Simulation summary

## corundum (Al$_{2}$O$_{3}$), Ca$_{\mathrm{Al}}$-Ga$_{\mathrm{Al}}$ complex, charge 0, spin 1/2, about C1 symmetry, nucleus: O with 3 Al at 1.87 to 2.00 Å, with the most spin
r2SCAN on HSE06 geometries results
quadrupole coupling eQVzz/h of ¹⁷O: -7.88 MHz
net spin on the atom (in its Voronoi cell): 0.491 electrons

## polar orthorhombic HfO$_{2}$ in Pca2$_{1}$, Zr$_{\mathrm{Hf}}$-O$_{\mathrm{i}}$ complex, charge +1, spin 1/2, about C1 symmetry, nucleus: O with 3 Hf at 2.06 to 2.15 Å, 2.54 Å from the atom with the most spin
r2SCAN on HSE06 geometries results
remark: this charge is never the stable one; the electron may be partly the host's own
quadrupole coupling eQVzz/h of ¹⁷O: 2.37 MHz
net spin on the atom (in its Voronoi cell): 0.047 electrons